Simulation summary

We ran PW91 on a (111) slab of AuCu3-type YSn$_3$ (Pm$\bar{3}$m, No. 221) (10.7 Å thin film) (remark: doubtful: it includes the strain energy of another functional's geometry) and found that its E$_{surf}$ is 0.4 J m-2.

We ran rigid-ion Morse (force field) on a (100) slab of MgZnO$_2$ (C2/m, No. 12) (19.3 Å thin film) and found that its E$_{surf}$ is 1.1 J m-2.

We ran DFT-PBEsol on a (11$\bar{2}$0) slab of Mg$_2$AsCl (R3m, No. 160) (6.5 Å thin film) and found that its E$_{surf}$ is 0.2 J m-2.

When a (110) slab of H$_4$NBr phase IV (14.0 Å thin film) is calculated with DFT (r2SCAN), the E$_{surf}$ is 0.2 J m-2.

When the (110) surface of rock-salt SrTe (Fm-3m) (4.7 Å film) is calculated with DFT-PBEsol, the E$_{surf}$ is 0.5 J m-2.

We ran SCAN on a (100) slab of D022-TiGa$_3$ (I4/mmm, No. 139) (7.6 Å thin film) (remark: doubtful: it includes the strain energy of another functional's geometry) and found that its E$_{surf}$ is 1.7 J m-2.

We ran MACE-MPA-0 (machine-learned potential) on a (11$\bar{2}$0) slab of Ga$_2$AlAs$_2$Sb (P3m1, No. 156) (6.2 Å thin film) and found that its E$_{surf}$ is 0.5 J m-2.

When the (10-10) surface of Mg2Pb (P-3m1) (8.8 Å film) is calculated with DFT-PBEsol, the E$_{surf}$ is 0.6 J m-2.

We ran DFT-PBEsol on a (11$\bar{2}$0) slab of scandium orthoaluminate (ScAlO$_3$) (R3m, No. 160) (8.0 Å thin film) and found that its E$_{surf}$ is 1.4 J m-2.

We ran SevenNet-0 (machine-learned potential) on a (100) slab of TiGeSi (C2/c, No. 15) (4.2 Å thin film) and found that its E$_{surf}$ is 1.0 J m-2.

We ran PET-OMat-S (machine-learned potential) on the (010) surface of Ta2GeTe (Imm2) (3.6 Å film) and found that its E$_{surf}$ is 1.3 J m-2.

We ran DFT (LDA) on the (11-20) surface of MgSnN2 (P-6m2) (5.6 Å film) (remark: doubtful: it includes the strain energy of another functional's geometry) and found that its E$_{surf}$ is 1.3 J m-2.

When a (110) slab of 3C-gallium monophosphide (9.7 Å thin film) is calculated with DFT (r2SCAN) (remark: doubtful: it includes the strain energy of another functional's geometry), the E$_{surf}$ is 0.9 J m-2. When it is measured, the surface energy is 1.9 J/m² (zinc-blende, (110) face).

When the (100) surface of orthorhombic NiGe (Pnma) (5.3 Å film) is calculated with DFT-PBEsol, the E$_{surf}$ is 1.9 J m-2.

We ran PBE+D3(BJ) on a (101) slab of defect stannite zinc indium selenide (I$\bar{4}$2m, No. 121) (5.2 Å thin film) (remark: doubtful: it includes the strain energy of another functional's geometry) and found that its E$_{surf}$ is 0.5 J m-2.

When a (11$\bar{2}$0) slab of PtAu (R$\bar{3}$m, No. 166) (7.0 Å thin film) is calculated with EAM (force field), the E$_{surf}$ is 0.9 J m-2.

When the (110) surface of ZrTiSi4 (C2/m) (7.0 Å film) is calculated with DFT-PBE (remark: doubtful: it includes the strain energy of another functional's geometry), the E$_{surf}$ is 1.9 J m-2.

We ran DFT (LDA) on a (100) slab of TiMo (Cmmm, No. 65) (6.3 Å thin film) (remark: doubtful: it includes the strain energy of another functional's geometry) and found that its E$_{surf}$ is 2.9 J m-2.

We ran DFT-PBE on a (001) slab of C49 titanium disilicide (Cmcm, No. 63) (5.4 Å thin film) and found that its E$_{surf}$ is 1.7 J m-2.

When a (100) slab of tetragonal zirconium oxide (5.4 Å thin film) is calculated with r²SCAN+rVV10 (remark: doubtful: it includes the strain energy of another functional's geometry), the E$_{surf}$ is 2.1 J m-2. In the lab, ZrO2 (tetragonal, P42/nmc) shows a mean surface energy of 0.9 J/m² (nanostructure, surface enthalpy, nanocrystalline samples, area from XRD crystallite size, oxide melt solution calorimetry).

When a (11$\bar{2}$0) slab of Pb$_2$SnS$_2$Se (P3m1, No. 156) (4.3 Å thin film) is calculated with SevenNet-0 (machine-learned potential), the E$_{surf}$ is 0.1 J m-2.

We ran PET-OMat-S (machine-learned potential) on a (110) slab of MnFe$_2$Co (P4mm, No. 99) (8.0 Å thin film) and found that its E$_{surf}$ is 2.4 J m-2.

When a (001) slab of rock-salt strontium monosulfide (Fm$\bar{3}$m, No. 225) (8.9 Å thin film) is calculated with DFT (LDA), the E$_{surf}$ is 0.5 J m-2.

We ran DFT (r2SCAN) on a (100) slab of CoPdNiSi$_6$ (Imm2, No. 44) (5.7 Å thin film) and found that its E$_{surf}$ is 1.5 J m-2.